DFT results

- Bi3SbS3Te3 [#8], arsenic-on-sulfur substitution (As(S)) (next to 3 Bi), 1 out of 9: rev-vdW-DF2 (remark: doubtful: it includes the strain energy of another functional's geometry) ΔE_sub 1.24 eV